r2SCAN-D4/SMD//B3LYP-D4 gives the oxidative reaction of the HO2⁻ ion with the Ge–Ge linkage of GeH2F–GeH3 (a molecular model of germanium) in aqueous medium (stepwise oxidative pathway, 1 M etchant, 3 added explicit waters) (remark: this method missed its lab check; ωB97M-V's barriers for Ge and SiGe are far above those from measured etch rates) a largest free energy barrier at 25 °C measured from the reactants or any preceding minimum of 40.5 kJ/mol and a log10 k (Eyring, per bond, k in s⁻¹, 25 °C, 1 M etchant) of 5.7.

r2SCAN-D4/SMD//B3LYP-D4 gives the Si–O bond-breaking reaction in the etching of SiO2 by aqueous OH⁻ with N(CH3)4⁺, modeled by the Si(OH)F2-OSiH3 cluster (with 3 extra waters treated explicitly, 1 mol L⁻¹ preassembled etchant, via an associative path other than the lowest path identified) (remark: this method missed its lab check) a largest free energy barrier at 25 °C measured from the reactants or any preceding minimum of 49.7 kJ/mol.

ωB97M-V/SMD//B3LYP-D4 gives the aqueous cleavage of the Si-N bond of Si(NHSiH3)(NH2)2-NH2 (a cluster model of silicon nitride) by H3PO4 (3 further explicit waters, etchant at 1 mol/L, associative path) (remark: this method missed its lab check; ωB97M-V's Si-N barriers are far below those from measured etch rates) a largest free energy barrier at 25 °C measured from the reactants or any preceding minimum of 37.9 kJ/mol and a log10 k (Eyring, per bond, k in s⁻¹, 25 °C, 1 M etchant) of 6.2.

PBE0-D3(BJ)/SMD//B3LYP-D4 gives the NH3-assisted Si-O hydrolysis step in aqueous etching of SiO2 (modeled by the Si(OSiH3)(OH)2-OSiH3 cluster) (associative attack at 1 molar etchant, with 3 more water molecules included explicitly) (remark: this method missed its lab check) a largest free energy barrier at 25 °C measured from the reactants or any preceding minimum of 64.7 kJ/mol and a log10 k (Eyring, per bond, k in s⁻¹, 25 °C, 1 M etchant) of 1.5.

ωB97M-V/C-PCM//B3LYP-D4 predicts that the aqueous cleavage of the Si-C bond of Si(OH)3-CH(SiH3)2 (a cluster model of SiC or SiCO) by HF (3 further explicit waters, etchant at 1 mol/L, associative path) (remark: this method missed its lab check) has a largest free energy barrier at 25 °C measured from the reactants or any preceding minimum of 145.3 kJ/mol and a log10 k (Eyring, per bond, k in s⁻¹, 25 °C, 1 M etchant) of -12.7.

PBE0-D3(BJ)/SMD//B3LYP-D4 predicts that Ti–O bond cleavage by HCl in the titanium silicate cluster model Ti(OH)3-OSi(OH)3 in aqueous solution (pathway with the new ligand coordinating to the metal first, 3 additional explicit waters, preformed etchant complex at 1 mol/L) (remark: this method missed its lab check; the metal has fewer neighbors than in many solids, so may react far more easily than its film; the metal may hold too few waters; ωB97M-V's barriers on metals are below measured ones; forms with a further bridge, which can be much lower, were left out) has a largest free energy barrier at 25 °C measured from the reactants or any preceding minimum of 35.1 kJ/mol and a log10(k_Eyring/s⁻¹) per bond at 25 °C with 1 mol/L pre-associated etchant of 6.7.

ωB97M-V/C-PCM//B3LYP-D4 gives the aqueous cleavage of the Si-N bond of Si(NH2)2(OH)-N(SiH3)2 (a cluster model of silicon nitride) by HF with H3O⁺ (3 further explicit waters, etchant at 1 mol/L, its parts already together, associative path) (remark: this method missed its lab check; probably overstates the barrier, as another protonated group would leave first; ωB97M-V's Si-N barriers are far below those from measured etch rates) a largest free energy barrier at 25 °C measured from the reactants or any preceding minimum of 49.6 kJ/mol and a log10(k_Eyring/s⁻¹) per bond at 25 °C with 1 mol/L pre-associated etchant of 4.1.

DLPNO-CCSD(T)/CBS//B3LYP-D4 plus ωB97M-V/SMD solvation gives H3O⁺-mediated hydrolysis of the Si–O bond of the SiO_xN_y model cluster Si(NH2)2(OH)-OSiH3 in water (associative attack at 1 molar etchant, with 3 more water molecules included explicitly) (remark: this method missed its lab check; probably overstates the barrier, as another protonated group would leave first) a largest free energy barrier at 25 °C measured from the reactants or any preceding minimum of 66.7 kJ/mol and a log10 k (Eyring, per bond, k in s⁻¹, 25 °C, 1 M etchant) of 1.1.

ωB97M-V/C-PCM//B3LYP-D4 gives the aqueous cleavage of the Si-N bond of Si(NH2)F2-N(SiH3)2 (a cluster model of silicon nitride) by HF2⁻ (3 further explicit waters, etchant at 1 mol/L, an alternative to the lowest path found, associative path) (remark: this method missed its lab check; ωB97M-V's Si-N barriers are far below those from measured etch rates) a largest free energy barrier at 25 °C measured from the reactants or any preceding minimum of 71.9 kJ/mol.

r2SCAN-D4/SMD//B3LYP-D4 predicts that cleavage of the Si–O bond in Si(OSiH3)(CH3)2-OSiH3, a molecular model of low-k organosilicate glass, by aqueous HF + H3O⁺ (with 3 extra waters treated explicitly, 1 mol L⁻¹ preassembled etchant, direct pathway involving no adduct) (remark: this method missed its lab check) has a largest free energy barrier at 25 °C measured from the reactants or any preceding minimum of 77.9 kJ/mol and a log10(k_Eyring/s⁻¹) per bond at 25 °C with 1 mol/L pre-associated etchant of -0.8.

PBE0-D3(BJ)/SMD//B3LYP-D4 gives the aqueous cleavage of the Si-O bond of SiF3-OSO2OH (a cluster model of SiO2 in sulfuric acid) by H3PO4 (1 M etchant, 3 more waters treated explicitly, associative channel, distinct from the lowest-lying path found) (remark: this method missed its lab check) a largest free energy barrier at 25 °C measured from the reactants or any preceding minimum of 28.3 kJ/mol.

LC-ωPBE-D3(BJ)/SMD//B3LYP-D4 predicts that the aqueous cleavage of the Si-Br bond of Si(SiH3)3-Br (a cluster model of silicon after a halogen's etch) by water (helped by F⁻) (associative attack at 1 molar etchant, with 3 more water molecules included explicitly) (remark: this method missed its lab check; rough, as its top isn't a saddle) has a largest free energy barrier at 25 °C measured from the reactants or any preceding minimum of 31.0 kJ/mol and a log10 k (Eyring, per bond, k in s⁻¹, 25 °C, 1 M etchant) of 7.4.

ωB97M-V/SMD//B3LYP-D4 predicts that Si-Br scission by HF2⁻ (aq., SiH2(SiH3)-Br cluster for post-halogen-etch Si) (associative attack at 1 molar etchant, with 3 more water molecules included explicitly) (remark: this method missed its lab check; rough, as its top isn't a saddle) has a largest free energy barrier at 25 °C measured from the reactants or any preceding minimum of 31.4 kJ/mol and a log10 k (Eyring, per bond, k in s⁻¹, 25 °C, 1 M etchant) of 7.3.

ωB97M-V/SMD//B3LYP-D4 gives the aqueous cleavage of the Ge-H bond of GeF3-H by HF (3 further explicit waters, etchant at 1 mol/L, associative path) (remark: this method missed its lab check; ωB97M-V's barriers for Ge and SiGe are far above those from measured etch rates) a largest free energy barrier at 25 °C measured from the reactants or any preceding minimum of 84.1 kJ/mol, a log10 k (Eyring, per bond, k in s⁻¹, 25 °C, 1 M etchant) of -1.9 and a log10 k_Eyring (second order, per bond, k in L mol⁻¹ s⁻¹, dilute limit, 25 °C) of -1.9.

ωB97M-V/SMD//B3LYP-D4 gives the reaction in which HCl cleaves the Ti–N bond of Ti(OH)3-NHTi(OH)3, a model fragment of an oxidised titanium nitride surface, in an aqueous medium (pathway with the new ligand coordinating to the metal first, 3 additional explicit waters, preformed etchant complex at 1 mol/L) (remark: this method missed its lab check; the metal has fewer neighbors than in many solids, so may react far more easily than its film; the metal may hold too few waters; ωB97M-V's barriers on metals are below measured ones; forms with a further bridge, which can be much lower, were left out) a largest free energy barrier at 25 °C measured from the reactants or any preceding minimum of 16.8 kJ/mol and a log10(k_Eyring/s⁻¹) per bond at 25 °C with 1 mol/L pre-associated etchant of 9.9.

PBE0-D3(BJ)/SMD//B3LYP-D4 predicts that aqueous-phase scission of the germanium–oxygen bond in Ge(OH)2F-OGe(OH)3 (a molecular model for GeO2) by the OH⁻ ion (associative attack at 1 molar etchant, with 3 more water molecules included explicitly) (remark: this method missed its lab check) has a largest free energy barrier at 25 °C measured from the reactants or any preceding minimum of 50.4 kJ/mol and a log10 k (Eyring, per bond, k in s⁻¹, 25 °C, 1 M etchant) of 4.0.